First-principles data

At the PET-MAD-S 1.6 (machine-learned potential) level, ZrZnAl₂ (Cmmm, no. 65) shows a highest zone-centre vibration of the computed cell of 345.7 cm⁻¹.
At the HSE06+D3 level, Hg2I4BrCl (P1) shows a highest zone-centre vibration of the computed cell of 321.3 cm⁻¹ and an energy of mixing from HgI2Cl and HgI2Br in the P1 structure of 0.810 meV/atom.
At the MACE-MPA-0 (machine-learned potential) level, A15 W₃Si shows a highest zone-centre vibration of the computed cell of 310.6 cm⁻¹.
According to MACE-MPA-0+D3(BJ) (machine-learned potential), LaAgTe₂ (P4̄2₁m, no. 113) (on the lattice of TbAgTe2) has a highest zone-centre vibration of the computed cell of 196.1 cm⁻¹.
According to r2SCAN meta-GGA, ordered Si₀.₂₅Ge₀.₇₅ (I4̄2d, no. 122) has a highest zone-centre vibration of the computed cell of 399.7 cm⁻¹.
At the HSE06 hybrid DFT level, Y2AlGaO6 (P21/c) shows a highest zone-centre vibration of the computed cell of 710.5 cm⁻¹ and an energy of mixing from YGaO3 and YAlO3 in the Pnma structure of 3.729 meV/atom.
According to DFT (PBEsol), CaHgF4 (P4/mmm) has a highest zone-centre vibration of the computed cell of 378.2 cm⁻¹ and an energy of mixing from CaF2 and HgF2 in the Fm-3m structure of 1.455 meV/atom.
At the HSE06 hybrid DFT level, ordered Cs₀.₇₅Rb₀.₂₅MgBi (I4mm, no. 107) shows a highest zone-centre vibration of the computed cell of 241.6 cm⁻¹ and an energy of mixing from CsMgBi and RbMgBi in the P4/nmm structure of 1.528 meV/atom.